{"formula": "FePt₃", "sg": "P4/mmm", "xc": "GGA-PBEsol", "net magnetization [μB/atom]": 0.0, "measured": "FePt3 (disordered, Fm-3m): saturation moment per atom 1 μB (disordered by plastic deformation, 24.9 at.% Fe)"}
{"formula": "Fe", "sg": "Fm-3m", "case": "+2.4% shear strain between [001] and [110]", "xc": "r2SCAN-L", "net magnetization [μB/atom]": 1.0, "measured": "unstrained Fe (cubic): saturation moment per atom 2.23 μB"}
{"formula": "Bi2VAlO6", "sg": "P4/mmm", "xc": "vdW-DF2", "net magnetization [μB/atom]": 0.2}
{"formula": "CsCl-type AlFe", "xc": "GGA-PBEsol", "net magnetization [μB/atom]": 0.3}